Q: What does revPBE give for the (100) surface of PdPtSi2 (Pmn21) (5.4 Å film)?
A: The workfunction is 4.6 eV.

Task: estimate the PBEsol result for the (100) surface of YAlSi (Cmcm) (8.0 Å film).
Answer: average distance from each atom to its closest neighbor 2.689 Å, geometric slab thickness excluding atomic radii 6.035 Å and shortest interatomic distance d_min 2.601 Å

Q: What does r2SCAN give for zinc-blende InAs (F-43m)?
A: The a-axis length is 6.109 Å.
Experiment gives it a = 6.058 Å (cubic).

Task: estimate the PBEsol result for TiVO4 (P-421m).
Answer: cell volume per atom 10 Å³/atom